Simulation summary

With DFT-r2SCAN, we obtain for Al-site Ni (Ni_Al) in alpha-aluminum oxide [No. 167] (remark: this charge state isn't settled) a nearest-neighbor Ni-O distance (charge state -1) of 1.97 angstrom, a Ni off-site displacement, q = -1 of 0.03 angstrom, a nearest-neighbor Ni-O distance (charge state -2) of 1.95 angstrom and a Ni off-site displacement, q = -2 of 0.30 angstrom.